Computed values

Formula  Symmetry  Case  Theory  Remark  Result
Sn4SSeTe2  Pm  on the lattice of Ge4SSeTe2  r2SCAN  doubtful  near-Fermi-level density of states (DOS, window half-width ≈ 0.2 eV) 0.041 states/eV per atom
WMo3Te8  Pmm2  +0.8% (010) biaxial strain  rev-vdW-DF2  -  d_max from Te to its first coordination shell 2.741 angstrom; lattice strain Δd/d0 of the (010) planes -0.415 %